{"formula": "trigonal Mn2Nb2O9Zn2", "sg": "P-3c1", "xc": "Boltzmann equation in the hybrid HSE06", "share of the lattice thermal conductivity that is tunnelling between modes at 300 K by the Boltzmann equation in HSE06 [%]": 35.97, "mean width of the phonons, as a share of their frequency, at 300 K by the Boltzmann equation in HSE06 [%]": 5.26}
{"formula": "orthorhombic B4GdTa", "sg": "Pbam", "xc": "r2SCAN", "remark": "the magnetic order is undecided", "largest atomic moment [μB]": 6.97, "magnetisation [T]": 1.22, "size of the spin polarisation at Fermi level [%]": 13, "lead of parallel spins over the best other order [meV per magnetic atom]": 2}
{"formula": "rhombohedral C2TaW2", "sg": "R-3m", "xc": "r2SCAN", "shear modulus [GPa]": 153, "Young's modulus [GPa]": 400}
{"formula": "rhombohedral Ba3O9Y4", "sg": "R32", "xc": "r2SCAN", "volume [Å³/atom]": 17.1}